Calculated properties

a free-standing (001) film of 5 cation layers cut from antipolar orthorhombic (Pbca) Hf0.5Zr0.5O2, indexed on a 10.0 × 5.2 × 5.1 Å cell, Hf and Zr in alternate planes, bare by r²SCAN+rVV10 (remark: not checked against measurements; it may have no barrier to the lower form; only metastable) → surface energy (mean of both faces) 2.13 J/m², energy relative to the bulk monoclinic (P21/c) phase 721.0 meV per cation, energy above the lowest structure found for this film 75 meV per cation, magnitude of the difference between its faces' vacuum levels 0.00 eV